Crystal & Case & Method & Remark & Initial-state In 1s core-level binding energy shift relative to the In average in the defect-free film [eV] & Initial-state In 1s core-level binding energy shift relative to the same atom in the defect-free structure [eV] \\
\hline
non-crystalline InGaZnO$_{4}$ formed by cooling at 270 kelvin per picosecond & In atom (bonded to 4 O; 3.04 Å from the defect) at interstitial H (charge +1; as a hydroxyl; nearest metals Ga at 2.6 Å, Zn at 2.7 Å, In at 2.7 Å, In at 3.0 Å and In at 3.0 Å) & r2SCAN meta-GGA & not checked against measurements; a learned potential made the glass; includes a lasting rearrangement of the glass; without the cell's charged background, about 0.2 eV higher per unit of positive charge; with the core hole its sign may differ & -0.05 & -0.11 \\